{"compound": "Eu₄Zn₇CuGa₈", "space_group": "#121", "method": "HISS", "remark": "not the ground state; doubtful: it includes the strain energy of another functional's geometry", "energy of mixing from EuCu2Ga2 and EuZn2Ga2 in the P4/nmm structure [meV/atom]": 4.952}